Computed values

trigonal In₂Ga₂As₃Sb (space group No. 156), (0001) in-plane biaxial strain of -1%
functional: DFT (PBEsol)
remark: without LO-TO splitting
maximum zone-center phonon frequency (no LO-TO splitting): 246 cm-1